First-principles data

We ran r2SCAN on GaAg6Mg3 (space group P21/m) and found that its electrons per atom (filled shells, Ag 4d) is 9.9, its band centre from the Fermi level (filled shells, Ag 4d) is -5.28 eV, its electrons per atom (filled shells, Ga 4s) is 1.5, its band centre from the Fermi level (filled shells, Ga 4s) is -6.25 eV, its electrons per atom (filled shells, Ga 4p) is 2.8 and its band centre from the Fermi level (filled shells, Ga 4p) is -3.28 eV.
We ran r2SCAN+rVV10 on C10H5BrF6O3S (space group P-1) and found that its electrons per atom (filled shells, C 2p) is 2.4, its band centre from the valence band top (filled shells, C 2p) is -5.01 eV, its electrons per atom (filled shells, H 1s) is 0.7, its band centre from the valence band top (filled shells, H 1s) is -5.40 eV, its electrons per atom (filled shells, O 2p) is 4.5 and its band centre from the valence band top (filled shells, O 2p) is -4.56 eV.